First-principles data

BeTe2Zn (space group Pmn2_1, no. 31), Al-on-Zn substitution (AlZn), in the growth limit that most favours this defect; r2SCAN+rVV10 with HSE06 band edges; formation energy with Fermi level in mid gap: 0.59 eV
Al2C3N6 (space group R-3c, no. 167), (11-20)-oriented surface, CN4-terminated, with 2 C beneath, from the bulk band edges; DFT-HSE06; ionization energy: 8.24 eV
MgN2Zr (space group I4_1/amd, no. 141), neutral Mg vacancy (VMg), μ_Mg at the Mg-rich limit; DFT-r2SCAN; formation energy: 5.52 eV
boron subarsenide (B6As), electron self-trapping; DFT-r2SCAN (remark: no self-trapped carrier was found); trapping energy: 0.00 eV